When YIr4B4 (P4_2/n) (geometry optimized at the r²SCAN level) is calculated with HSE06, the ρλ along the a axis at constant λ is 70.2 ×10⁻¹⁶ Ω m², the ρλ along the c axis at constant λ is 15.8 ×10⁻¹⁶ Ω m² and the product of bulk resistivity and electron mean free path ρ0λ (constant λ, conductivity averaged over directions) is 32.7 ×10⁻¹⁶ Ω m². We ran r2SCAN-D4//ωB97X-D3(BJ) on the gas-phase dissociation 1,4-C6H4(NH2)2 → C6H6N (SMILES Nc1cc[c]cc1) + NH2 (parent molecule: 1,4-diaminobenzene) (remark: not checked against measurements) and found that its ΔE_diss(0 K) is 4.12 eV. When an interstitial H atom in tetragonal germania (charge +1, Cs symmetry, local vibrational mode: the 2nd highest of 4, a bend or wag of H across its bond to O) is calculated with r2SCAN, the fraction of the mode's kinetic energy localized on the defect's H atom is 0.96, the modal KE fraction (O neighbour, 0.99 Å from defect H) is 0.02 and the inclination to the c axis of the motion of the hydrogen atom in the defect is 90 degrees. We ran rev-vdW-DF2 on NH3 adsorbed on Rh(111) precovered with 7.9 NH per nm² (1.01 nm² cell) (remark: this method missed its lab check on clean surfaces) and found that its Ead (negative = bound) is -0.32 eV. We ran PBEsol at r2SCAN's lattice on a Ti atom occupying a Si lattice site neighboring a C atom occupying a Si lattice site in β-silicon nitride (charge +1, C1 symmetry, local vibrational mode: the highest of 2, mainly a stretch of N-C) and found that its harmonic vibrational frequency is 1312 cm^-1. When the gas-phase dissociation Cu(nacnac)(NH3)⁺ → Cu(NH3)⁺ + nacnac (nacnac: N,N'-dimethyl-2,4-pentanediiminato) is calculated with ωB97M-V//ωB97X-D3(BJ) (remark: not checked against measurements), the ΔE of dissociation at 0 K is 3.45 eV. When the initial uptake of tetrakis(dimethylamido)hafnium after the inhibitor bis(dimethylamino)dimethylsilane (100 Pa; a layer with a one-molecule gap in each cell wherever it stays) on bare TiN(100) versus amorphous HfO2 with 6.7 OH per nm² (precursor at 10 Pa) is calculated with transition-state theory on rev-vdW-DF2//r2SCAN+rVV10 (no better than guessing on published processes) (remark: this method missed its lab check on sticking probabilities; first steps on ideal surfaces, not a film's selectivity; one patch of a glass that a learned potential made; this approach missed its lab check on selectivity; uptake on HfO2 may be too high; uptake on TiN(100) may be too high), the log₁₀(r(TiN(100))/r(HfO2)), T = 150 °C is 0.0, the log₁₀(r(TiN(100))/r(HfO2)), T = 250 °C is 0.0 and the log₁₀(r(TiN(100))/r(HfO2)), T = 350 °C is 0.2. When the gas-phase dissociative electron attachment e⁻ + BMeI2 → BMeI + I⁻ is calculated with CCSD(T)//ωB97X-D3(BJ) (remark: not checked against measurements), the thermochemical reaction threshold ΔE(0 K) is 0.50 eV. When a freestanding (-111)-oriented monoclinic Hf0.5Zr0.5O2 (P21/c) thin film with a thickness of 6 cation layers (Hf and Zr in alternate planes, bare, doped with 2 N for O and 1 O vacancy per 44 Å² cell, dopants in the outermost cation layer) is calculated with r2SCAN+rVV10 (remark: not checked against measurements), the nitrogen incorporation energy with uptake of NH3 and release of H2O is 2.800 eV per N and the ΔE_vac(doped) − ΔE_vac(undoped) with ΔE_vac taken as dopant-side face minus far face is -0.91 eV. When CH3CH2CH3 adsorbed on Si-terminated ZrSi2(021) (axes c < a < b) is calculated with RPBE//rev-vdW-DF2 (remark: the same calculation in rev-vdW-DF2 missed its lab check), the Ead (negative = bound) is 0.21 eV and the E_form using CH4 gas and H2 gas as references is 1.81 eV. When a 180° domain wall on the (100) plane of Pca2_1 ZrO2 (with the tetragonal pattern kept and the polar layers in register) is calculated with LDA on r2SCAN+rVV10 geometries (remark: not checked against measurements), the domain-wall energy is 210.1 mJ/m² and the DW motion barrier, whole wall one step, O crossing the cation plane is 798.2 mJ/m². When a C atom (in C6H20HfN3O3Zr; bonded to 3 H and N; one of 6 alike) of the adsorbed product of the step Hf-O-H* + Zr(NMe2)4 → Hf-O-Zr(NMe2)3* + HNMe2 (earlier: HfCl4 binds at O-H and loses Cl as HCl, then H2O replaces the grafted group's Cl with OH, releasing HCl (three times)) on α-cristobalite SiO2(101) surface with 4.9 single silanol groups per nm² (coverage = 0.61/nm2) is calculated with r2SCAN ΔSCF on r2SCAN+rVV10 geometries (remark: not checked against measurements; the product may have lower forms), the C 1s core-level shift relative to C bonded to 3 H and N in gas-phase Zr(NMe2)4 is -0.22 eV, the initial-state effect on the C 1s XPS shift from C bound to 3 H and N in the free Zr(NMe2)4 molecule is 0.40 eV and the final-state (screening) part of the C 1s shift (relative to C bonded to 3 H and N in gaseous Zr(NMe2)4) is -0.62 eV. We ran r2SCAN on Sr-substituted polar orthorhombic Hf0.5Zr0.5O2 with Sr on 3.12% of cation sites and 1.56% of the O sites vacant to compensate it ((111) film, -3% epitaxial strain, one Zr16Hf15SrO63 SQS supercell) (remark: not checked against measurements) and found that its a-axis lattice constant is 5.208 Å, its unit-cell dimension along the b axis is 5.009 Å and its unit-cell dimension along the c axis is 5.056 Å. We ran r2SCAN with a full core hole on an O atom (neighbours Ga at 1.85 Å (which has 4 O), In at 2.10 Å (6 O), In at 2.18 Å (6 O)) in amorphous InGaZnO_x (In/Ga/Zn molar ratio 10/1/1) (quenched structure 2, no defects, broadening of 1 eV, energy axis shifted so the ZnO peak matches experiment) (remark: not checked against measurements; a learned potential made the glass) and found that its O K-edge absorption intensity at the top of peak 1 of 4 (as a cross section) is 0.97 Mb, its O K-edge XAS peak cross-section (peak 2 of 4) is 0.95 Mb, its σ_abs at the 3rd of 4 O K-edge peaks is 0.54 Mb and its O K-edge absorption cross section at the 4th of 4 peaks is 0.34 Mb. When cyclo[C(CH3)CH2CH2CH2CH]* → cyclo[C(CH3)CH2CH2CHCH]* + H* on Ru(0001) is calculated with r2SCAN+rVV10//rev-vdW-DF2 (remark: not checked against measurements), the energy change of the surface reaction, each species adsorbed on its own is -0.47 eV. When the oxidation of the Si–Ge linkage in the SiGe model compound SiH(GeH3)F–GeH3 with AcOOH in H2O (3 more waters included explicitly, 1 mol dm⁻³ etchant, oxidation proceeds stepwise) is calculated with r2SCAN-D4/SMD//B3LYP-D4 (remark: this method missed its lab check; the change with temperature is unreliable; ωB97M-V's barriers for Ge and SiGe are far above those from measured etch rates), the log10 k (Eyring, per bond, k in s⁻¹, 80 °C, 1 M etchant) is 6.7. When gaseous AsEt2 (name: diethylarsenic) is calculated with ωB97M-V without VV10//ωB97X-D3(BJ), the dipole moment is 1.19 D. When decomposition of adsorbed CHCC to adsorbed CH and adsorbed C2 on Al/Co-terminated CoAl(110) is calculated with harmonic transition-state theory on r2SCAN+rVV10//rev-vdW-DF2 (remark: the same calculation in rev-vdW-DF2 missed its lab check on barriers; the program warned about an electronic state; the energy of spin polarization is rev-vdW-DF2's; the barrier may be too low, as DFT didn't follow the whole path; the slab's lower magnetic state isn't used), the base-10 logarithm of the per-site reverse rate constant in s⁻¹ at 300 °C and unit coverages is 5.4. When I⁻ binding to [Ru(H2O)6]³⁺ in water to give [RuI(H2O)5]²⁺ and H2O is calculated with PBE0-D3(BJ)/SMD//B3LYP-D4 with no outer waters (remark: the same calculation in ωB97M-V/SMD missed its lab check; the method's mean absolute error on like measurements is 8.8 log units), the log₁₀ K_bind (25 °C) is 11.3. We ran harmonic transition-state theory on r2SCAN+rVV10//rev-vdW-DF2 on the reaction Ti(N(CH3)2)2(C2H5)Cl* → Ti(N(CH3)2)2Cl* + C2H5* on Al-terminated Al3Ti(110) (remark: the same calculation in rev-vdW-DF2 missed its lab check on barriers; may include the slab's own magnetism) and found that its log10 of the rate constant of the forward reaction in s⁻¹ at 200 °C is 6.9, its log10 of the rate constant of the forward reaction in s⁻¹ at 300 °C is 8.1, its log10 of the rate constant of the forward reaction in s⁻¹ at 400 °C is 9.0 and its base-10 logarithm of the per-site reverse rate constant in s⁻¹ at 300 °C and unit coverages is 4.3. We ran HISS + transition-state theory with a kT/h prefactor on a Ge dangling bond (backed by three Ge) near the interface of GeO2 on Ge(001) (1.5 Å into the Ge from interface 2, total charge 0, reaction: Ge• + HF → Ge-F + H) (remark: one path at one site in one model; the released atom ends up bonded, not free; more than one step, with one saddle converged; not checked against measurements) and found that its log10 of the ZPE-corrected reverse rate constant in s⁻¹ at 125 °C is 3.5 and its log10 of the ZPE-corrected reverse rate constant in s⁻¹ at 400 °C is 7.6. We ran r2SCAN+rVV10 on the reaction WCl5 → WCl4* + Cl* at a full inhibitor layer of butanethiol (bound by BuSH → C4H9S* + ½ H2; 5.6 per nm²) on clean TiN(100) (supercell area of 1.78 nm²) (remark: not checked against measurements; other bonds change too; the inhibitors move aside, over an unknown barrier; the reference layer relaxed to a lower form) and found that its ΔE_rxn (separated reactants → adsorbed products) is 0.74 eV. When the homogeneous gas-phase protolytic reaction between TaBr5 and HCl producing TaBr4Cl and HBr is calculated with ωB97X-D3(BJ), the bond length r(Ta–Br) (reactant 1, reacting bond) is 2.46 Å, the Mayer bond order of the first reactant's reacting tantalum–bromine bond is 1.15, the Hirshfeld charge of Ta in the first reactant is 0.48 e, the reacting H-Cl bond distance in reactant 2 is 1.28 Å and the Mayer bond index for the H-Cl bond that reacts in the second reactant is 0.99. We ran r2SCAN on N on O's site in amorphous In-Ga-Zn oxide (In:Ga:Zn = 1:1:2) (charge +1, as N bonded to an O, with O bonded to Zn at 1.97 Å, Zn at 2.02 Å, and N bonded to Zn at 2.05 Å, In at 2.18 Å, In at 2.29 Å) (remark: a learned potential made the glass) and found that its length of the O–N bond is 1.528 Å, its ω_max of the defect (harmonic, host fixed) is 718 cm^-1, its Bader effective charge of that O is -0.88 e and its Bader effective charge of that N is -0.83 e. When the reaction cyclo[CH2CH2CH2CH2CH]* → cyclo[CH2CH2CH2CHCH]* + H* on Si-terminated tetragonal MoSi2(112) is calculated with rev-vdW-DF2 (remark: this method missed its lab check; the barrier may be too low, as DFT didn't follow the whole path), the activation energy from the adsorbed reactant is 1.63 eV. We ran RPBE on a Pd-vacancy complex in elemental silver (most stable configuration on the diffusion path) (remark: a rival form or path lies close; the same calculation in PBEsol missed its lab check) and found that its defect relaxation volume is -8.2 Å3. We ran G0W0@r2SCAN + r2SCAN relaxation energies on a Ni atom occupying a Sr lattice site in cubic STO (remark: less sure for a partly filled d or f shell; the host's gap is unsure; not converged with the cell's size; not checked against measurements) and found that its double donor level (2+/+) above Ev is 0.46 eV and its donor level (+/0) above Ev is 1.56 eV. We ran PBE0-D3(BJ)/SMD//B3LYP-D4 on acetic acid-induced Ga–N scission in Ga(OH)2(H2O)-NHGa(OH)2(H2O) (a cluster mimicking GaN) in aqueous medium (microsolvated by 3 extra waters, 1 mol/L etchant, metal binds the entering ligand first) (remark: this method missed its lab check; the change with temperature is unreliable; the metal has fewer neighbors than in many solids, so may react far more easily than its film; the metal may hold too few waters; ωB97M-V's barriers on metals are below measured ones; forms with a further bridge, which can be much lower, were left out) and found that its log10 k (Eyring, per bond, k in s⁻¹, 80 °C, 1 M etchant) is 6.3. When the gas-phase reaction cyclo[C(CH2CH3)CH2CH2CHCHCH] → cyclo[C(CH2CH3)CH2CHCHCHCH] + H is calculated with a collision-limit estimate on ωB97M(2)//PBE0-D3(BJ) with Lindemann falloff (remark: not checked against measurements), the upper-limit log10 k (k in s⁻¹) at 300 °C with 100 Pa of N2 as bath gas is -12.3. We ran transition-state theory on PBEsol with r2SCAN+rVV10's prefactor on a lone Mo adatom on the Zn-alloyed Cu(100) surface, with Zn in 25% of top-layer sites (remark: not checked against measurements; the added element's arrangement is assumed) and found that its site-to-site jump frequency per path along the easiest direction at 25 °C is 33 s⁻¹, its site-to-site jump frequency per path along the easiest direction at 100 °C is 5100 s⁻¹, its site-to-site jump frequency per path along the easiest direction at 250 °C is 1.6e+06 s⁻¹ and its site-to-site jump frequency per path along the easiest direction at 400 °C is 3.9e+07 s⁻¹. When the reaction Si-O + NH3 → Si-NH2 + H-O of one molecule with one Si-O bond in porous carbon-doped oxide (SiCOH) with a methyl-to-silicon ratio of 2:3 (Si27C18O45H54 supercell) (in the product formed at one typical bond 1.62 Å long, which had 3 O and 1 C around the attacked silicon and 2 Si around the outgoing oxygen at 152° to the bond) is calculated with r2SCAN+rVV10 (remark: the glass is a bond-switching model), the Si–O distance for the scissile bond (attacked to departing atom) is 3.40 Å, the d(Si–N) between the attacked atom and the N from the molecule is 1.73 Å, the N(molecule)–H(transferred) distance is 1.80 Å and the distance between the leaving O and the transferred H is 0.99 Å. When the gas-phase dissociative ionization e⁻ + Si(OH)(OEt) → Si(OH)⁺ + OEt + 2 e⁻ is calculated with r2SCAN-D4//ωB97X-D3(BJ) (remark: not checked against measurements; a structure keeps a stray imaginary mode), the thermochemical reaction threshold ΔE(0 K) is 11.35 eV.